* amorphous InGaZnO4 of low density (5.53 g/cm³), O atom (bonded to 2 In and 1 Ga; 3.45 Å from the defect) at an O vacancy holding one H (charge +1; as H on metal; the missing O was bonded to 2 In and 1 Ga; nearest metals Ga at 2.0 Å, In at 2.1 Å, In at 2.7 Å, Ga at 3.0 Å and Zn at 3.3 Å): DFT-r2SCAN (remark: such values missed their lab check; a learned potential made the glass) C_Q(¹⁷O) 5.16 MHz, asymmetry parameter η of the electric field gradient tensor 0.57